[r2SCAN] Ga3Mo4Hf2C3 (space group C2/c): nearest neighbours (Mo–C) = 2.10 Å, nearest neighbours (Hf–C) = 2.26 Å, nearest neighbours (Mo–Ga) = 2.75 Å
[r2SCAN] La2Mg2Co (space group P4/mmm): states at the Fermi level per eV per atom of its element (La 5d) = 1.03, states at the Fermi level per eV per atom of its element (La 4f) = 0.10, states at the Fermi level per eV per atom of its element (Co 3d) = 0.37
[r2SCAN] AgCa3O4 (space group Cmmm): mean Bader charge (Ag) = 0.81 e, mean Bader charge (Ca) = 1.54 e, mean Bader charge (O) = -1.35 e
[r2SCAN] Nb5Ba2NaO15 (space group P4bm): gap slope with pressure = -3.8 meV/GPa, theoretical gap slope with log volume = 0.50 eV, hydrostatic bulk modulus = 132 GPa